Simulation summary

compound, symmetry, functional, result
orthorhombic barium nickel arsenide BaNi₂As₄, Immm, r2SCAN, Drude plasma energy ħΩ_p 2.94 eV; rms band velocity at the Fermi level 5.10 ×10⁵ m/s; ρ0 × λ 30.1 ×10⁻¹⁶ Ω m²; lowest free-carrier plasma energy 2.38 eV; highest plasma frequency ωp in any direction 3.66 eV; product of resistivity and electron mean free path along the most favourable axis 19.7 ×10⁻¹⁶ Ω m²
trigonal lithium ytterbium aluminum chloride LiYbAlCl₆, P-31c, r2SCAN, formation energy per atom -2.10 eV atom⁻¹
cementite-type Ni₃C, -, r2SCAN, L* (CIELAB colour) 79; a* (CIELAB colour) 2; CIE 1976 b* coordinate 5; C* (CIELAB color) 6
Tl4Br3F2, C2/m, r²SCAN+rVV10, wavelength at the reflectance minimum 480 nm; reflectance at the dip 8 %